| Compound | Case | Method | Si-Si distance at the transition state (a bond that the reaction breaks, shorter of two) [Å] | Si-Si distance at the transition state (a bond that the reaction breaks, longer of two) [Å] |
|---|---|---|---|---|
| slab of Si(110) whose top-layer atoms are each capped with one H | etch step (*Si)(*SiH)SiCl2 → the surface without it + SiCl2(g) (SiCl2 leaving; once the site has reacted with 1 HCl), supercell cross-section 1.25 nm² | r2SCAN+rVV10 | 2.51 | 3.75 |